DFT-HSE06 gives ZnBe4Se5 (R3m, rhombohedral) a computed band gap of 3.02 eV.
perturbation theory (r2SCAN) gives CdZnAs4 (P41) (temperature: 900, bands: hse06, carriers: holes, doping: 19) a high-frequency dielectric constant used as input to AMSET of 10.8.
DFT-r2SCAN gives BSb3N (P2, monoclinic) a heat of formation of -0.53 eV atom⁻¹.
DFT-r2SCAN predicts that AgAu4I5 (C2, monoclinic) has a mean atomic volume of 35.9 Å³/atom.